Crystal  Space group  Case  Functional  Result
Nb3TiC2Sn2  P3m1  Al at the Sn position (Al_Sn) (next to 6 Nb and 6 Sn), 1 in 8  PBEsol  substitution energy -0.24 eV
AcHO2(100) surface  P21/m  13.0 Å film  BEEF-vdW  calculated smallest direct gap 3.004 eV